First-principles data

rev-vdW-DF2 on r2SCAN+rVV10 geometries predicts that the reaction Si-CH3 + HBr → Si-Br + CH4 of one molecule with one Si-CH3 bond in organosilicate glass (SiCOH) with CH3/Si = 1/3 (Si30C10O55H30 model) (at one 1.83 Å bond picked as typical, with the attacked Si bonded to 3 O and 1 C, and the leaving C to 3 H and 1 Si at angles of 110°, 111° and 111° to the bond) (remark: barely checked against measurements; the glass is a bond-switching model; probably about 0.2 eV too low, to judge by coupled cluster on molecules) has a barrier height ΔE‡ relative to the infinitely separated molecule and glass of 1.80 eV and an activation energy relative to the molecule's lowest-energy state next to the bond of 1.89 eV. LDA + Kubo-Greenwood on PBEsol geometries gives Hf randomly substituted for Ta in cubic tantalum metal [Im-3m] (3.0 per 100 lattice sites, atoms at rest, averaged over directions) a residual resistivity ρ0 of 2.7 μΩ cm and a residual electrical resistivity normalized by defect concentration of 0.90 μΩ cm per % of sites. r2SCAN on HSE06 geometries predicts that the (F_N–Mg_Ga) defect complex in gallium(III) nitride (charge 0, spin 1/2, about C1 symmetry) (remark: this charge is never the stable one) has a total spin-up minus spin-down population of the F atoms of 0.12 electrons, a total spin-up minus spin-down population of the Ga atoms of 0.49 electrons, a total spin-up minus spin-down population of the Mg atoms of 0.03 electrons and a total spin-up minus spin-down population of the N atoms of 0.36 electrons. HSE06-D3(BJ)//r2SCAN+rVV10 gives the etch reaction FeCl2(s) + 2 CH4(g) → Fe(CH3)2(g) + 2 HCl(g) of solid FeCl2 [C2/m] (remark: only r2SCAN+rVV10 has a lab check's verdict) an overall reaction energy per removed atom of 6.45 eV. HSE06 predicts that the V_Ga defect in gallium(III) phosphide (net spin 2 μB at charge -1 and 1 μB at charge -2) (remark: such values missed their lab check) has a Franck–Condon shift dFC in charge state -1, from the geometry of charge state -2 of 0.19 eV, an electron–phonon coupling strength (Huang–Rhys factor) in charge state -1, from the geometry of charge state -2 of 11, a ħω_eff, charge state q = -1, along the -1/-2 configuration coordinate of 15 meV, a Franck–Condon shift dFC in charge state -2, from the geometry of charge state -1 of 0.23 eV, an electron–phonon coupling strength (Huang–Rhys factor) in charge state -2, from the geometry of charge state -1 of 13 and a ħω_eff, charge state q = -2, along the -1/-2 configuration coordinate of 17 meV. HSE06 ΔSCF on r2SCAN geometries predicts that a random atom in amorphous In-Zn oxide (In:Zn = 1:1) (defect-free) (remark: not checked against measurements; a learned potential made the glass) has an In 3d BE shift vs. the defect-free film's In mean (average of 14 sites) of 0.08 eV, an In 3d BE shift vs. the defect-free film's In mean (lowest of 14 sites) of -0.27 eV, a XPS binding-energy shift of In 3d from the indium average in the defect-free film (highest value among 14 sites) of 0.63 eV, a 1σ spread of the In 3d core-level binding-energy shift over 14 sites of 0.31 eV, an avg. ΔBE(In 3d) (7 sites bonded to 5 O, vs. mean In BE of the defect-free film) of -0.05 eV and an avg. ΔBE(In 3d) (7 sites bonded to 6 O, vs. mean In BE of the defect-free film) of 0.20 eV. HSE06 gives Au on Si's site next to S on Si's site in diamond cubic Si [Fd-3m] (charge 0, spin 1/2, about Cs symmetry, nucleus: S with 3 Si at 2.31 Å and 1 Au at 2.77 Å, part of the defect, 2.77 Å from the atom with the most spin) (remark: the isotropic part lacks core polarization) an isotropic ³³S hyperfine constant of -1.10 MHz and an anisotropic ³³S hyperfine parameter b (A∥ = a + 2b) of 0.50 MHz. optB88-vdW//rev-vdW-DF2 predicts that SiHCl2 on Si-terminated tetragonal WSi2(112) in the presence of preadsorbed bromine (6.4 × 10¹⁴ atoms/cm²) (1.24 nm² cell) (remark: the same calculation in rev-vdW-DF2 missed its lab check on clean surfaces; the surface itself rearranges; the layer rearranges into a higher form than its reference, and a lower one may exist; an adsorbed state may be short-lived; the layer has a lower arrangement that the search missed) has a change in adsorption energy relative to the clean surface (positive = weaker binding) of 1.13 eV. HSE06 at r2SCAN's lattice gives the (Si_Al–V_Al) defect complex in rhombohedral perovskite lanthanum aluminum oxide (charge -2, C1 symmetry) a mean Si–O distance (defect Si to 2 O neighbours) of 1.747 Å. HSE06 on r2SCAN geometries predicts that β-Ga2O3 (C2/m) with Mn on 8.33% of the Ga sites (3.2×10²¹ cm⁻³) (periodic array of neutral dopants, site beside 6 O, at the undoped r2SCAN lattice, site symmetry m, no spin-orbit coupling) (remark: not checked against measurements) has a calculated band gap Eg of the undoped host of 4.151 eV. r2SCAN predicts that a Ga atom (with a share of the trapped electrons; neighbours O at 1.84, 1.92 and 1.95 Å; nearest metal Ga at 2.47 Å; 1.65 Å from the defect) at an O vacancy with one H 2.8 Å away (charge -1; as H on metal; the missing O was bonded to 3 Ga; the metals nearest to the vacant site are Ga at 1.5 Å, Ga at 1.6 Å, Ga at 2.3 Å, Ga at 2.9 Å and Ga at 3.1 Å) in amorphous Ga-Zn-O with Ga:Zn = 5:1 (remark: not checked against measurements; a learned potential made the glass; metals trap two of the electrons; without the cell's charged background, about 0.2 eV higher per unit of positive charge; with the core hole its sign may differ) has a Ga 1s binding energy shift without final-state effects, relative to the Ga average in the defect-free film of -0.45 eV and an initial-state gallium 1s core-electron binding energy minus that of the same atom without the defect of 0.14 eV. RPBE//rev-vdW-DF2 gives the reaction MoCp2Cl2* → Mo(cyclo[CCHCHCHCH])CpCl2* + H* on Mo(110) precovered with 11.4 H per nm² (1.75 nm² cell) (remark: it binds differently on the clean surface) a ΔEa,app (covered − clean), with gas-phase reference states of 1.21 eV. PBEsol on HSE06 geometries predicts that Mg on Si's site next to Sn on Si's site in α-quartz SiO2 [P3221] (charge -1, spin 1/2, about C1 symmetry, nucleus: Si with 4 O at 1.61 to 1.62 Å, 5.42 Å from the atom with the most spin) (remark: HSE06, which gave the structure, may spread the hole too far) has a spin-up minus spin-down electron count in the atom's Voronoi cell of 0.000 electrons. r2SCAN gives Ga on Zr's site next to Si on Zr's site in monoclinic ZrO2 [P21/c] (charge -1) a net atomic charge from Bader analysis for one O atom 1.0 Å from the center of the defect of -1.48 e, a net atomic charge from Bader analysis for one O atom 1.8 Å from the center of the defect of -1.51 e, a net atomic charge from Bader analysis for one O atom 2.3 Å from the center of the defect of -1.35 e, a net atomic charge from Bader analysis for one O atom 2.5 Å from the center of the defect of -1.51 e, a net atomic charge from Bader analysis for one O atom 2.6 Å from the center of the defect of -1.36 e and a net atomic charge from Bader analysis for one O atom 2.7 Å from the center of the defect of -1.29 e. harmonic transition-state theory on optB88-vdW//rev-vdW-DF2 predicts that the loss of one F atom from adsorbed Al(CH3)2ClF to the Al/Ru-terminated RuAl(110) surface, leaving Al(CH3)2Cl* and F* (remark: the same calculation in rev-vdW-DF2 missed its lab check on barriers; only an estimate, as no saddle converged) has a log10 of the backward rate constant in site⁻¹ s⁻¹ at 300 °C and unit coverages of 8.3. LC-ωPBE-D3(BJ)/SMD//B3LYP-D4 predicts that hydrolytic cleavage of the aluminum–antimony bond of the AlSb model compound Al(OH)2(H2O)-SbH2 by H3O⁺ in aqueous acid (3 further explicit waters, etchant at 1 mol/L, hydrolysis) (remark: this method missed its lab check; the metal has fewer neighbors than in many solids, so may react far more easily than its film; the metal may hold too few waters; ωB97M-V's barriers on metals are below measured ones) has a Gibbs free energy barrier at 25 °C (largest rise from the reactants or any preceding minimum) of 36.5 kJ mol⁻¹ and a lg(k/s⁻¹) per bond from Eyring theory at 25 °C and c(etchant) = 1 mol/L of 6.4. r2SCAN predicts that an O atom (bonded to 2 Hf at 1.98 to 2.13 Å and 1 Zr at 2.12 Å; 2.7 Å from the defect's centre; 3.6 Å into the orthorhombic Hf0.5Zr0.5O2 from the electrode's outer plane that the polarization points away from) at an O vacancy (1.4 Å outside the electrode's outer plane that the polarization points away from) in a stack of orthorhombic Hf0.5Zr0.5O2 sandwiched between two TiN(111) electrodes (remark: one small model of the interface; the stack's own moments are left out) has a ground-state QTAIM charge of O of -1.36 e. r2SCAN+rVV10 predicts that O3 adsorbed on GaAs(100)-(2×2), ending in As-S pairs (coverage 0.78 per nm², reacted: split into 3 × O (on As and Ga), 2 O-O bonds opened) (remark: not checked against measurements; other products may be lower) has an energy of reactive adsorption from the gas phase, negative for exothermic adsorption of -7.68 eV. DD-RSH-CAM predicts that C on S's site in 3R-MoS2 [R3m] (on the 3a site with 3 Mo neighbours at a mean 2.40 Å) has a zero-phonon line for hole capture in charge state -1 of 0.68 eV, a reorganisation energy λ for hole capture by a centre of charge -1 of 0.14 eV, a mean phonon energy ħω for hole capture at q = -1 of 49 meV, a lower limit of the Huang-Rhys parameter for hole capture at q = -1 of 2.8, a classical nonradiative hole-trapping barrier (defect charge -1 before capture) of 0.52 eV and an emission peak energy for radiative hole capture in charge state -1 of 0.54 eV. r2SCAN on HSE06 geometries gives the Zn_Sn defect in rutile stannic oxide (charge -1, spin 1/2, about Cs symmetry, nucleus: Sn with 6 O at 2.01 to 2.08 Å, 4.69 Å from the atom with the most spin) a spin-up minus spin-down electron count in the atom's Voronoi cell of -0.001 electrons. PBEsol ΔSCF on r2SCAN+rVV10 geometries predicts that a Cl atom (in Cl3MoO; bonded to Mo) of the adsorbed product of the step MoOCl4 → MoOCl3* + Cl* on clean Pt(111) surface (coverage 0.94 per nm²) (remark: its lab check passed, but had no case like this; the program warned about the relaxation's electronic state; the product may have lower forms; a charge-transfer final state, so the main line may lie higher) has a Cl 2p3/2 binding energy (referenced to the Fermi level, calibrated to one measured line) of 197.72 eV. r2SCAN on HSE06 geometries gives the (N_P–V_In) defect complex in indium(III) phosphide (charge -2, spin 1/2, about Cs symmetry, nucleus: In with 4 P at 2.55 to 2.58 Å, 2.55 Å from the atom with the most spin) (remark: the isotropic part lacks core polarization; in a test radical the isotropic part was over 25% off the all-electron value) an A_iso(¹¹⁵In) of -86.1 MHz and a ¹¹⁵In dipolar hyperfine coupling T (A∥ = A_iso + 2T) of -1.33 MHz. B2GP-PLYP-D3(BJ)//ωB97X-D3(BJ) gives the gas-phase ion-pair formation e⁻ + Cu(nacnac)(OH2) → Cu(OH2)⁻ (as loosely held pieces) + nacnac⁺ (rearranged) + e⁻ (nacnac: N,N'-dimethyl-2,4-pentanediiminato) (remark: not checked against measurements) a thermodynamic threshold energy at 0 K of 6.89 eV. DD-PBE0 on HSE06 geometries predicts that the (Ti_Hf–H_i) defect complex in orthorhombic hafnium dioxide [Pca21] (charge +2, spin 1/2, about C1 symmetry) (remark: the electron may be partly the host's own) has a total spin-up minus spin-down population of the H atoms of 0.00 electrons, a total spin-up minus spin-down population of the Hf atoms of -0.02 electrons, a total spin-up minus spin-down population of the O atoms of 1.06 electrons and a total spin-up minus spin-down population of the Ti atoms of -0.04 electrons.